Calculated properties

Ba2TiSnS6 (space group P4mm) | WC | N(E) within ~0.4 eV of EF 0.230 states/eV per atom
La4SnSb2 (space group I-42d) | r2SCAN | N(E) within ~0.4 eV of EF 0.867 states/eV per atom
Pt3Se5Te3Zr (space group P3m1) | r2SCAN | N(E) within ~0.4 eV of EF 0.314 states/eV per atom
Si2Y3 (space group P4/mbm), neutral vacant yttrium site (6-fold site), 30-atom supercell | r2SCAN+rVV10 | N(E) within ~0.4 eV of EF 0.649 states/eV per atom
YAl6 (space group P4/nbm), Zr substituting for Y, 1 in 4 | PBEsol | N(E) within ~0.4 eV of EF 0.334 states/eV per atom
FeAl6 (space group Cmcm), Zn substituting for Al (site 2 of 3), 1 in 24 | optB88-vdW | N(E) within ~0.4 eV of EF 0.324 states/eV per atom
cubic CZr, cadmium substitutional on zirconium, doped with 6.25% cadmium | HSE06 | N(E) within ~0.4 eV of EF 0.187 states/eV per atom
Al3NiPt (space group P3m1), lead substitutional on platinum (site 2 of 3), on 1 of 12 sublattice sites | MS2 | N(E) within ~0.4 eV of EF 0.228 states/eV per atom
Ca2MgPd3Sb4 (space group P-4m2), neutral vacant antimony site (site 1 of 3), 30-atom supercell | GAM | N(E) within ~0.4 eV of EF 0.399 states/eV per atom
Ir3La2Ru (space group P63/mmc) | optPBE-vdW | N(E) within ~0.4 eV of EF 0.800 states/eV per atom
Hf3Ni4Si4 (space group Immm), neutral vacant hafnium site (12-fold site), 33-atom supercell | HSE06 | N(E) within ~0.4 eV of EF 0.343 states/eV per atom
CuPt2Y (space group P4/mmm) | vdW-DF3-opt2 | N(E) within ~0.4 eV of EF 0.173 states/eV per atom
Cu6PtZn (space group P4/mmm), neutral vacant copper site (site 2 of 2), 32-atom supercell | r2SCAN+D3(BJ)-ATM+SOC | N(E) within ~0.4 eV of EF 0.289 states/eV per atom
HfV6P4 (space group P-6m2), neutral V vacancy (11-fold site), 33-atom cell | HSEsol | N(E) within ~0.4 eV of EF 0.561 states/eV per atom
SnZr2 (space group I4/mcm) | r2SCAN | N(E) within ~0.4 eV of EF 0.523 states/eV per atom
ordered Hf0.75Zr0.25Ru (space group Pmmm), neutral vacant hafnium site (site 2 of 2), 32-atom supercell | rev-vdW-DF2 | N(E) within ~0.4 eV of EF 0.318 states/eV per atom
Ba5Ga5Sn (space group P-6m2), strontium substitutional on barium (14-fold site), on 1 of 15 sublattice sites | HSE06 | N(E) within ~0.4 eV of EF 0.321 states/eV per atom
Al2Ni2Zn (space group P-3m1) | PBEsol | N(E) within ~0.4 eV of EF 0.428 states/eV per atom
Co3NiP4 (space group Pm), neutral vacant nickel site, 32-atom supercell | HSE06 | N(E) within ~0.4 eV of EF 0.314 states/eV per atom
CHf5N5Ti (space group Pm), neutral vacant nitrogen site (site 1 of 5), 24-atom supercell | r2SCAN | N(E) within ~0.4 eV of EF 0.317 states/eV per atom
Co6MnP4 (space group P-6m2) | r2SCAN | N(E) within ~0.4 eV of EF 0.488 states/eV per atom | spin polarisation of the electronic states near the Fermi level -27.69 % | maximum spin magnetic moment on a single atom 3.970 μB
CoNiSi2Ti2 (space group Pmc21), neutral vacant nickel site, 24-atom supercell | HSE06 (remark: doubtful: the average over energy may be far from the value at the Fermi level itself, and can even change the other way) | N(E) within ~0.4 eV of EF 0.463 states/eV per atom
GeHf2 (space group I4/mcm), aluminum substitutional on germanium, on 1 of 8 sublattice sites | SG4 | N(E) within ~0.4 eV of EF 0.515 states/eV per atom
Zr3PdNiCuAl3 (space group P-6), neutral Ni-on-Zr antisite, 27-atom cell | LDA | N(E) within ~0.4 eV of EF 0.673 states/eV per atom
LuNi2Ru4Y5 (space group I4/mmm) | PBEsol | N(E) within ~0.4 eV of EF 0.551 states/eV per atom | shear modulus (VRH average) 50.71 GPa | Young's modulus (Voigt–Reuss–Hill average) 132.7 GPa | frequency of the highest optical mode at Γ in the computed cell 213.1 1/cm | ΔH_mix relative to Y3Ru2Ni (P4/mmm) and Lu3Ru2Ni (P4/mmm) 1.482 meV atom⁻¹ | isotropic Poisson ratio (VRH) 0.308
Zr4NbZn5 (space group P4/mmm), neutral Zn vacancy (site 1 of 3), 40-atom cell | vdW-DF2 | N(E) within ~0.4 eV of EF 0.751 states/eV per atom
ordered HfSb0.25As0.5P0.25 (space group P-6m2), indium substitutional on antimony, on 1 of 4 sublattice sites | optB88-vdW | N(E) within ~0.4 eV of EF 0.383 states/eV per atom
modified-fluorite O2Ru, scandium substitutional on ruthenium, on 1 of 8 sublattice sites | PBEsol | N(E) within ~0.4 eV of EF 0.575 states/eV per atom
MoNNb (space group P4/nmm) | LAK | N(E) within ~0.4 eV of EF 0.297 states/eV per atom
anti-Th3P4-type Gd4Sb3, phosphorus substitutional on antimony, on 1 of 12 sublattice sites | HISS | N(E) within ~0.4 eV of EF 0.256 states/eV per atom | spin polarisation of the electronic states near the Fermi level 69.05 % | total magnetic moment per cell 124 μB | maximum spin magnetic moment on a single atom 7.478 μB
NScZr (space group P3m1), carbon substitutional on nitrogen, on 1 of 9 sublattice sites | PBEsol | N(E) within ~0.4 eV of EF 0.760 states/eV per atom
B2Co9Ge4 (space group I-42m) | r2SCAN+rVV10 | N(E) within ~0.4 eV of EF 0.591 states/eV per atom | spin polarisation of the electronic states near the Fermi level -30.43 % | maximum spin magnetic moment on a single atom 0.952 μB